Relaxed structures from a DFT study of SiH3 adsorbed on Si-terminated NiSi2(111) precovered with 5.2 CH3 per nm²

They can include metastable forms and reference structures, such as a clean host or a free molecule. Learned potentials proposed many of the starting structures, and made any amorphous part.

A slab (C6H21Ni36Si73), relaxed in rev-vdW-DF2 with the first 54 atoms held:
136
Lattice="11.5344 0 0 -5.7672 9.9891 0 0 0 27.5" pbc="T T F"
Si 0 2.22 6
Si 3.845 2.22 6
Si 7.69 2.22 6
Si -1.922 5.55 6
Si 1.922 5.55 6
Si 5.767 5.55 6
Si -3.845 8.879 6
Si 0 8.879 6
Si 3.845 8.879 6
Ni 1.922 1.11 6.785
Ni 5.767 1.11 6.785
Ni 9.612 1.11 6.785
Ni 0 4.44 6.785
Ni 3.845 4.44 6.785
Ni 7.69 4.44 6.785
Ni -1.922 7.769 6.785
Ni 1.922 7.769 6.785
Ni 5.767 7.769 6.785
Si 0 0 7.57
Si 3.845 0 7.57
Si 7.69 0 7.57
Si -1.922 3.33 7.57
Si 1.922 3.33 7.57
Si 5.767 3.33 7.57
Si -3.845 6.659 7.57
Si 0 6.659 7.57
Si 3.845 6.659 7.57
Si 1.922 1.11 9.139
Si 5.767 1.11 9.139
Si 9.612 1.11 9.139
Si 0 4.44 9.139
Si 3.845 4.44 9.139
Si 7.69 4.44 9.139
Si -1.922 7.769 9.139
Si 1.922 7.769 9.139
Si 5.767 7.769 9.139
Ni 0 0 9.924
Ni 3.845 0 9.924
Ni 7.69 0 9.924
Ni -1.922 3.33 9.924
Ni 1.922 3.33 9.924
Ni 5.767 3.33 9.924
Ni -3.845 6.659 9.924
Ni 0 6.659 9.924
Ni 3.845 6.659 9.924
Si 0 2.22 10.709
Si 3.845 2.22 10.709
Si 7.69 2.22 10.709
Si -1.922 5.55 10.709
Si 1.922 5.55 10.709
Si 5.767 5.55 10.709
Si -3.845 8.879 10.709
Si 0 8.879 10.709
Si 3.845 8.879 10.709
Si -1.893 3.313 12.29
Si 1.954 3.316 12.292
Si 5.799 3.312 12.282
Si -3.816 6.641 12.291
Si 0.03 6.642 12.286
Si 3.874 6.642 12.291
Si -5.738 9.973 12.302
Si -1.892 9.974 12.292
Si 1.95 9.971 12.288
Ni 3.885 2.206 13.032
Ni 7.719 2.201 13.033
Ni -1.893 5.529 13.036
Ni 1.957 5.534 13.039
Ni 5.799 5.523 13.03
Ni -3.812 8.86 13.047
Ni 0.03 8.863 13.039
Ni 3.871 8.862 13.05
Ni 0.031 2.207 13.051
Si 1.965 1.098 13.789
Si 5.802 1.087 13.826
Si 9.638 1.097 13.809
Si 0.033 4.427 13.821
Si 3.877 4.424 13.824
Si 7.726 4.423 13.824
Si -1.889 7.746 13.821
Si 5.799 7.739 13.796
Si 1.952 7.75 13.825
Si 0.056 2.193 15.531
Si 3.904 2.191 15.478
Si 7.739 2.193 15.472
Si -1.873 5.51 15.478
Si 1.99 5.52 15.481
Si 5.825 5.519 15.476
Si -3.785 8.841 15.528
Si 3.899 8.848 15.52
Si 0.049 8.851 15.474
Ni 1.986 1.081 16.028
Ni 5.82 7.733 16.037
Ni 5.821 1.086 16.087
Ni 9.661 1.086 16.057
Ni 0.062 4.42 16.077
Ni 3.913 4.404 16.077
Ni 7.737 4.404 16.08
Ni -1.862 7.726 16.078
Ni 1.97 7.739 16.087
Si -1.872 3.308 16.935
Si 1.987 3.295 16.926
Si 5.821 3.306 16.927
Si -3.8 6.624 16.94
Si 0.048 6.627 16.913
Si 3.906 6.623 16.931
Si -5.704 9.956 16.918
Si -1.87 9.959 16.922
Si 1.979 9.967 16.912
C 1.985 3.294 18.829
C -1.87 3.399 18.832
C -3.817 6.627 18.844
C 3.845 6.6 18.829
C -1.844 9.913 18.819
C -5.658 9.977 18.823
H -1.804 4.452 19.14
H 1.147 0.047 19.176
H -0.441 0.856 19.208
H 3.966 0.942 19.233
H 1.286 2.541 19.219
H 8.735 2.969 19.234
H 2.996 3.069 19.201
H 1.68 4.282 19.203
H 7.04 5.84 19.208
H 4.682 6.008 19.229
H 2.899 6.145 19.157
H -2.806 6.434 19.231
H -4.161 7.597 19.229
H 3.894 7.619 19.238
H 5.413 9.071 19.233
H -2.73 9.396 19.212
H -0.959 9.355 19.151
H -1.008 2.866 19.257
Si 1.882 9.982 19.269
H 7.047 1.275 19.755
H 1.048 8.846 19.77
H 3.229 9.845 19.899

A slab (C6H21Ni36Si73), relaxed in rev-vdW-DF2 with the first 54 atoms held:
136
Lattice="11.5344 0 0 -5.7672 9.9891 0 0 0 27.5" pbc="T T F"
Si 0 2.22 6
Si 3.845 2.22 6
Si 7.69 2.22 6
Si -1.922 5.55 6
Si 1.922 5.55 6
Si 5.767 5.55 6
Si -3.845 8.879 6
Si 0 8.879 6
Si 3.845 8.879 6
Ni 1.922 1.11 6.785
Ni 5.767 1.11 6.785
Ni 9.612 1.11 6.785
Ni 0 4.44 6.785
Ni 3.845 4.44 6.785
Ni 7.69 4.44 6.785
Ni -1.922 7.769 6.785
Ni 1.922 7.769 6.785
Ni 5.767 7.769 6.785
Si 0 0 7.57
Si 3.845 0 7.57
Si 7.69 0 7.57
Si -1.922 3.33 7.57
Si 1.922 3.33 7.57
Si 5.767 3.33 7.57
Si -3.845 6.659 7.57
Si 0 6.659 7.57
Si 3.845 6.659 7.57
Si 1.922 1.11 9.139
Si 5.767 1.11 9.139
Si 9.612 1.11 9.139
Si 0 4.44 9.139
Si 3.845 4.44 9.139
Si 7.69 4.44 9.139
Si -1.922 7.769 9.139
Si 1.922 7.769 9.139
Si 5.767 7.769 9.139
Ni 0 0 9.924
Ni 3.845 0 9.924
Ni 7.69 0 9.924
Ni -1.922 3.33 9.924
Ni 1.922 3.33 9.924
Ni 5.767 3.33 9.924
Ni -3.845 6.659 9.924
Ni 0 6.659 9.924
Ni 3.845 6.659 9.924
Si 0 2.22 10.709
Si 3.845 2.22 10.709
Si 7.69 2.22 10.709
Si -1.922 5.55 10.709
Si 1.922 5.55 10.709
Si 5.767 5.55 10.709
Si -3.845 8.879 10.709
Si 0 8.879 10.709
Si 3.845 8.879 10.709
Si -1.889 3.316 12.291
Si 1.954 3.316 12.277
Si 5.796 3.312 12.292
Si -3.816 6.643 12.301
Si 0.031 6.639 12.278
Si 3.874 6.641 12.289
Si -5.738 9.974 12.299
Si -1.898 9.969 12.29
Si 1.949 9.968 12.292
Ni 0.04 2.215 13.036
Ni 3.874 2.203 13.027
Ni 7.719 2.198 13.04
Ni -1.881 5.534 13.037
Ni 1.956 5.531 13.033
Ni 0.029 8.853 13.028
Ni 5.79 5.525 13.052
Ni -3.816 8.863 13.061
Ni 3.868 8.857 13.05
Si 1.957 1.097 13.822
Si 5.792 1.085 13.784
Si 9.655 1.099 13.791
Si 0.039 4.426 13.843
Si 3.87 4.416 13.826
Si 7.732 4.424 13.794
Si -1.887 7.749 13.826
Si 1.949 7.745 13.824
Si 5.795 7.748 13.806
Si 1.987 5.525 15.437
Si 0.057 2.203 15.477
Si 3.902 2.185 15.467
Si 7.741 2.192 15.522
Si -1.857 5.51 15.479
Si 5.826 5.511 15.519
Si -3.791 8.847 15.535
Si 0.046 8.849 15.467
Si 3.889 8.864 15.514
Ni 5.816 1.073 16.02
Ni 9.671 1.097 16.033
Ni 7.753 4.409 16.036
Ni 1.978 1.091 16.079
Ni 0.081 4.422 16.119
Ni 3.895 4.398 16.09
Ni -1.861 7.727 16.083
Ni 1.962 7.739 16.088
Ni 5.807 7.738 16.057
Si -1.864 3.305 16.933
Si 1.987 3.293 16.911
Si 5.835 3.282 16.923
Si -3.791 6.619 16.929
Si 0.05 6.645 16.909
Si 3.899 6.632 16.9
Si -5.721 9.97 16.926
Si -1.86 9.964 16.93
Si 1.971 9.978 16.912
C 7.744 0.015 18.809
C 5.846 3.226 18.825
C -1.786 3.374 18.833
C -3.799 6.633 18.83
C -5.718 9.98 18.829
C -1.877 9.974 18.832
H -1.504 4.391 19.143
H 0.421 0.96 19.194
H 4.142 0.987 19.207
H 7.999 1.014 19.187
H 6.433 2.366 19.173
H -1.014 2.682 19.199
H 4.817 3.128 19.2
H 6.281 4.145 19.24
H -3.043 5.931 19.21
H 6.749 6.345 19.221
Si 3.579 6.39 19.219
H -3.548 7.635 19.205
H -5.069 9.184 19.219
H -1.156 9.243 19.225
H 2.72 9.292 19.189
H -2.879 9.714 19.202
H 0.992 9.708 19.198
H 4.802 9.815 19.217
H 8.783 3.114 19.291
H 2.243 5.748 19.428
H 4.621 5.535 19.858
H 3.605 7.688 19.963

A slab (C6H21Ni36Si73), relaxed in rev-vdW-DF2 with the first 54 atoms held:
136
Lattice="11.5344 0 0 -5.7672 9.9891 0 0 0 27.5" pbc="T T F"
Si 0 2.22 6
Si 3.845 2.22 6
Si 7.69 2.22 6
Si -1.922 5.55 6
Si 1.922 5.55 6
Si 5.767 5.55 6
Si -3.845 8.879 6
Si 0 8.879 6
Si 3.845 8.879 6
Ni 1.922 1.11 6.785
Ni 5.767 1.11 6.785
Ni 9.612 1.11 6.785
Ni 0 4.44 6.785
Ni 3.845 4.44 6.785
Ni 7.69 4.44 6.785
Ni -1.922 7.769 6.785
Ni 1.922 7.769 6.785
Ni 5.767 7.769 6.785
Si 0 0 7.57
Si 3.845 0 7.57
Si 7.69 0 7.57
Si -1.922 3.33 7.57
Si 1.922 3.33 7.57
Si 5.767 3.33 7.57
Si -3.845 6.659 7.57
Si 0 6.659 7.57
Si 3.845 6.659 7.57
Si 1.922 1.11 9.139
Si 5.767 1.11 9.139
Si 9.612 1.11 9.139
Si 0 4.44 9.139
Si 3.845 4.44 9.139
Si 7.69 4.44 9.139
Si -1.922 7.769 9.139
Si 1.922 7.769 9.139
Si 5.767 7.769 9.139
Ni 0 0 9.924
Ni 3.845 0 9.924
Ni 7.69 0 9.924
Ni -1.922 3.33 9.924
Ni 1.922 3.33 9.924
Ni 5.767 3.33 9.924
Ni -3.845 6.659 9.924
Ni 0 6.659 9.924
Ni 3.845 6.659 9.924
Si 0 2.22 10.709
Si 3.845 2.22 10.709
Si 7.69 2.22 10.709
Si -1.922 5.55 10.709
Si 1.922 5.55 10.709
Si 5.767 5.55 10.709
Si -3.845 8.879 10.709
Si 0 8.879 10.709
Si 3.845 8.879 10.709
Si -1.888 3.315 12.273
Si 1.953 3.312 12.273
Si 5.801 3.312 12.282
Si -3.808 6.638 12.305
Si 0.03 6.637 12.273
Si 3.87 6.636 12.304
Si -5.735 9.979 12.304
Si -1.89 9.969 12.282
Si 1.954 9.971 12.28
Ni 3.882 2.199 13.02
Ni 7.725 2.2 13.021
Ni 0.034 8.858 13.021
Ni 0.035 2.225 13.056
Ni -1.871 5.52 13.058
Ni 1.936 5.517 13.056
Ni 5.8 5.518 13.062
Ni -3.802 8.867 13.062
Ni 3.868 8.866 13.06
Si 1.962 1.103 13.819
Si 5.805 1.088 13.799
Si 9.645 1.101 13.818
Si 3.872 4.41 13.819
Si 7.733 4.411 13.821
Si -1.877 7.747 13.821
Si 1.946 7.745 13.817
Si 5.801 7.75 13.779
Si 0.036 4.419 13.918
Si 3.923 2.174 15.444
Si 7.725 2.176 15.441
Si 0.058 8.871 15.441
Si 0.055 2.206 15.463
Si -1.849 5.509 15.464
Si 1.964 5.507 15.463
Si 5.827 5.501 15.532
Si -3.773 8.853 15.532
Si 3.89 8.853 15.53
Ni 5.826 1.077 16.043
Ni 5.825 7.736 16.017
Ni 1.979 1.098 16.079
Ni 9.668 1.098 16.079
Ni 3.886 4.396 16.079
Ni 7.765 4.397 16.081
Ni -1.847 7.729 16.082
Ni 1.962 7.725 16.078
Ni 0.057 4.407 16.312
Si 2.052 3.257 16.907
Si 5.826 3.277 16.949
Si 9.593 3.254 16.91
Si -3.795 6.633 16.914
Si 3.91 6.63 16.913
Si 0.054 6.715 16.91
Si -5.711 9.948 16.913
Si -1.849 9.971 16.948
Si 1.963 9.963 16.943
Si 0.061 4.406 18.661
C -3.795 6.646 18.816
C 3.919 6.628 18.814
C -5.725 9.94 18.814
C 1.983 9.926 18.844
C -1.902 9.975 18.85
C 5.84 3.326 18.851
H 0.397 0.924 19.182
H 8.048 0.919 19.243
H 4.144 0.981 19.224
H 6.55 2.58 19.235
H 4.837 3.112 19.247
H 6.16 4.315 19.208
H -3.149 5.835 19.18
H 4.553 5.812 19.187
H 2.896 6.462 19.181
H 6.725 6.513 19.217
H -3.39 7.598 19.186
H 4.299 7.579 19.211
H -5.082 9.143 19.212
H 2.688 9.166 19.209
H -2.915 9.748 19.21
H 0.982 9.669 19.219
H 4.786 9.787 19.183
H 0.055 3.03 19.271
H -1.128 5.1 19.272
H 1.256 5.088 19.27
H -1.205 9.225 19.253

A slab (C6H21Ni36Si73), relaxed in rev-vdW-DF2 with the first 54 atoms held:
136
Lattice="11.5344 0 0 -5.7672 9.9891 0 0 0 27.5" pbc="T T F"
Si 0 2.22 6
Si 3.845 2.22 6
Si 7.69 2.22 6
Si -1.922 5.55 6
Si 1.922 5.55 6
Si 5.767 5.55 6
Si -3.845 8.879 6
Si 0 8.879 6
Si 3.845 8.879 6
Ni 1.922 1.11 6.785
Ni 5.767 1.11 6.785
Ni 9.612 1.11 6.785
Ni 0 4.44 6.785
Ni 3.845 4.44 6.785
Ni 7.69 4.44 6.785
Ni -1.922 7.769 6.785
Ni 1.922 7.769 6.785
Ni 5.767 7.769 6.785
Si 0 0 7.57
Si 3.845 0 7.57
Si 7.69 0 7.57
Si -1.922 3.33 7.57
Si 1.922 3.33 7.57
Si 5.767 3.33 7.57
Si -3.845 6.659 7.57
Si 0 6.659 7.57
Si 3.845 6.659 7.57
Si 1.922 1.11 9.139
Si 5.767 1.11 9.139
Si 9.612 1.11 9.139
Si 0 4.44 9.139
Si 3.845 4.44 9.139
Si 7.69 4.44 9.139
Si -1.922 7.769 9.139
Si 1.922 7.769 9.139
Si 5.767 7.769 9.139
Ni 0 0 9.924
Ni 3.845 0 9.924
Ni 7.69 0 9.924
Ni -1.922 3.33 9.924
Ni 1.922 3.33 9.924
Ni 5.767 3.33 9.924
Ni -3.845 6.659 9.924
Ni 0 6.659 9.924
Ni 3.845 6.659 9.924
Si 0 2.22 10.709
Si 3.845 2.22 10.709
Si 7.69 2.22 10.709
Si -1.922 5.55 10.709
Si 1.922 5.55 10.709
Si 5.767 5.55 10.709
Si -3.845 8.879 10.709
Si 0 8.879 10.709
Si 3.845 8.879 10.709
Si -1.891 3.313 12.302
Si 1.951 3.311 12.289
Si 5.793 3.312 12.3
Si -3.814 6.643 12.292
Si 0.033 6.645 12.294
Si 3.874 6.647 12.293
Si -5.735 9.973 12.277
Si -1.894 9.971 12.277
Si 1.953 9.978 12.288
Ni 0.037 2.194 13.04
Ni 3.867 2.192 13.041
Ni 1.956 5.534 13.045
Ni -3.812 8.861 13.027
Ni 0.032 8.865 13.024
Ni 3.88 8.867 13.025
Ni 7.719 2.201 13.058
Ni -1.883 5.541 13.053
Ni 5.793 5.539 13.05
Si 1.954 1.081 13.841
Si 5.797 1.087 13.826
Si 9.646 1.089 13.827
Si 0.037 4.412 13.806
Si 3.876 4.411 13.803
Si 7.723 4.427 13.787
Si -1.888 7.762 13.82
Si 1.957 7.762 13.799
Si 5.801 7.762 13.818
Si -3.79 8.838 15.436
Si 0.064 2.18 15.471
Si 3.887 2.184 15.474
Si 7.745 2.189 15.536
Si -1.854 5.524 15.531
Si 1.975 5.539 15.516
Si 5.81 5.525 15.528
Si 0.061 8.858 15.468
Si 3.89 8.857 15.466
Ni 7.744 4.423 16.028
Ni 1.976 7.754 16.04
Ni 1.976 1.048 16.119
Ni 5.808 1.082 16.084
Ni 9.678 1.079 16.086
Ni 0.067 4.401 16.055
Ni 3.887 4.406 16.053
Ni -1.858 7.753 16.075
Ni 5.814 7.755 16.074
Si -1.869 3.307 16.925
Si 1.977 3.296 16.895
Si 5.821 3.309 16.927
Si -3.788 6.642 16.916
Si 0.069 6.636 16.936
Si 3.888 6.641 16.929
Si -5.731 9.944 16.91
Si -1.858 9.941 16.912
Si 1.973 9.955 16.951
C 9.599 3.325 18.825
C 5.861 3.352 18.832
C 0.049 6.614 18.839
C -3.773 6.724 18.817
C 3.906 6.657 18.83
C 1.941 9.985 18.853
H -4.025 7.752 19.121
H 7.404 0.988 19.213
H 5.362 2.459 19.232
H 8.916 2.543 19.184
Si 2.017 2.812 19.194
H -0.939 3.113 19.235
H 6.895 3.383 19.2
H 5.329 4.239 19.203
H -2.283 4.297 19.202
H -0.636 5.839 19.209
H 3.176 5.944 19.238
H 1.053 6.396 19.229
H 4.905 6.39 19.202
H -2.774 6.484 19.203
H -0.282 7.591 19.221
H 3.667 7.667 19.193
H 1.215 9.249 19.228
H 7.034 6.028 19.258
H 2.937 9.752 19.258
H 3.235 2.007 19.514
H 0.828 1.98 19.557
H 2.013 4.032 20.07

A slab (C6H21Ni36Si73), relaxed in rev-vdW-DF2 with the first 54 atoms held:
136
Lattice="11.5344 0 0 -5.7672 9.9891 0 0 0 27.5" pbc="T T F"
Si 0 2.22 6
Si 3.845 2.22 6
Si 7.69 2.22 6
Si -1.922 5.55 6
Si 1.922 5.55 6
Si 5.767 5.55 6
Si -3.845 8.879 6
Si 0 8.879 6
Si 3.845 8.879 6
Ni 1.922 1.11 6.785
Ni 5.767 1.11 6.785
Ni 9.612 1.11 6.785
Ni 0 4.44 6.785
Ni 3.845 4.44 6.785
Ni 7.69 4.44 6.785
Ni -1.922 7.769 6.785
Ni 1.922 7.769 6.785
Ni 5.767 7.769 6.785
Si 0 0 7.57
Si 3.845 0 7.57
Si 7.69 0 7.57
Si -1.922 3.33 7.57
Si 1.922 3.33 7.57
Si 5.767 3.33 7.57
Si -3.845 6.659 7.57
Si 0 6.659 7.57
Si 3.845 6.659 7.57
Si 1.922 1.11 9.139
Si 5.767 1.11 9.139
Si 9.612 1.11 9.139
Si 0 4.44 9.139
Si 3.845 4.44 9.139
Si 7.69 4.44 9.139
Si -1.922 7.769 9.139
Si 1.922 7.769 9.139
Si 5.767 7.769 9.139
Ni 0 0 9.924
Ni 3.845 0 9.924
Ni 7.69 0 9.924
Ni -1.922 3.33 9.924
Ni 1.922 3.33 9.924
Ni 5.767 3.33 9.924
Ni -3.845 6.659 9.924
Ni 0 6.659 9.924
Ni 3.845 6.659 9.924
Si 0 2.22 10.709
Si 3.845 2.22 10.709
Si 7.69 2.22 10.709
Si -1.922 5.55 10.709
Si 1.922 5.55 10.709
Si 5.767 5.55 10.709
Si -3.845 8.879 10.709
Si 0 8.879 10.709
Si 3.845 8.879 10.709
Si -1.89 3.315 12.276
Si 1.955 3.316 12.29
Si 5.798 3.314 12.294
Si -3.818 6.64 12.294
Si 0.028 6.64 12.278
Si 3.874 6.642 12.297
Si -5.737 9.973 12.298
Si -1.895 9.97 12.296
Si 1.95 9.972 12.288
Ni 0.033 2.213 13.034
Ni 3.882 2.201 13.046
Ni 7.725 2.205 13.026
Ni -1.889 5.529 13.025
Ni 1.947 5.533 13.04
Ni 0.029 8.856 13.028
Ni 5.8 5.527 13.054
Ni -3.812 8.855 13.052
Ni 3.869 8.865 13.054
Si 1.95 1.095 13.791
Si 5.81 1.086 13.792
Si 9.647 1.1 13.81
Si 0.03 4.425 13.841
Si 3.869 4.424 13.813
Si 7.731 4.421 13.824
Si -1.887 7.74 13.822
Si 1.95 7.75 13.824
Si 5.795 7.749 13.809
Si -1.867 5.513 15.437
Si 0.073 2.197 15.473
Si 3.911 2.187 15.531
Si 7.746 2.192 15.464
Si 1.975 5.52 15.475
Si 5.827 5.509 15.526
Si -3.793 8.833 15.533
Si 0.045 8.85 15.467
Si 3.887 8.863 15.517
Ni 1.992 1.069 16.029
Ni 5.835 1.075 16.032
Ni 9.678 1.105 16.061
Ni 0.051 4.417 16.116
Ni 3.894 4.404 16.062
Ni 7.759 4.405 16.082
Ni -1.864 7.72 16.078
Ni 1.958 7.74 16.084
Ni 5.804 7.734 16.06
Si -1.878 3.303 16.912
Si 1.973 3.282 16.933
Si 5.831 3.284 16.93
Si -3.793 6.626 16.939
Si 0.039 6.637 16.911
Si 3.889 6.625 16.92
Si -5.705 9.973 16.921
Si -1.851 9.955 16.919
Si 1.981 9.973 16.922
C 7.858 -0.001 18.817
C 0.06 0.058 18.824
C 1.836 3.236 18.825
C 5.884 3.255 18.828
C -3.814 6.66 18.838
C -1.767 9.9 18.82
H 0.897 2.732 19.098
H -0.971 9.201 19.118
H 2.966 9.409 19.137
H 1.087 0.137 19.206
H -0.507 0.939 19.156
H 4.222 0.903 19.236
H 7.986 1.029 19.181
H 6.66 2.554 19.162
H 4.917 2.948 19.248
H 1.802 4.258 19.226
H 6.128 4.251 19.217
H -2.946 6.102 19.223
H 6.798 6.205 19.227
H -3.764 7.695 19.203
H 5.362 9.148 19.249
H -2.712 9.54 19.249
H 2.676 2.693 19.283
Si 3.614 6.54 19.267
H 1.193 9.546 19.272
H 2.157 6.454 19.593
H 4.297 5.363 19.881
H 4.149 7.747 19.969
